Calculated properties

Cr1 Pt6 Sc1 (P4/mmm) by DFT (r2SCAN) → average QTAIM charge of Sc 1.71 e, average QTAIM charge of Cr 1.17 e, average QTAIM charge of Pt -0.48 e